First-principles data

- bare β-Ga2O3(010), surface O atom (bonded to 4 Ga; 1.6 Å below the adsorbate-free surface's top heavy atom) beside reacted AsH3 (split into AsH2 (on Ga) and H (on O)), coverage 0.73 per nm²: HSE06 ΔSCF on r2SCAN+rVV10 geometries (remark: its lab check passed, but had no case like this; the surface is metastable, as it has a lower form; other products may be lower) O 1s core-level binding energy (CLBE, from the surface's pre-adsorption vacuum level, aligned to one measured peak) 536.78 eV, O 1s chemical shift referenced to the substrate's own O 1s line 0.48 eV
- interstitial H in the near-interface region of the Al2SiO5/GaN(0001) system, amorphous Al2SiO5 side of interface 1, 5.0 Å in, GaN Ga face (0001), bonds to 1 O when q = +1, to 1 Si when q = -1: HISS (remark: one site in one model; one charge is only metastable; the H stays a proton, with its electrons on the stack's own atoms; the same calculation in HSE06 missed its lab check) defect transition level (+1/0) above E_V of GaN 5.97 eV